Computed values

Within TPSS, actinium mononitride (AcN) (P6<sub>3</sub>mc) (under biaxial strain of -0.75% in the (0001) plane) is found to have an energy relative to the unstrained structure of 0.601 meV per atom and an average in-plane stress (tensile positive) of -0.525 GPa. cadmium tin diphosphide (CdSnP<sub>2</sub>) (P3m1) (uniaxial strain ∥ [11-20]: +1.5%) was studied in DFT (PBEsol), where its mean density of states in a window of roughly ±0.2 eV centred on E<sub>F</sub> equals 0.167 states/eV per atom, its ⟨v<sub>F</sub>⟩ equals 2.896 10⁵ m/s, its energy relative to the unstrained structure equals 0.795 meV per atom and its uniaxial stress (tension positive) equals 0.757 GPa.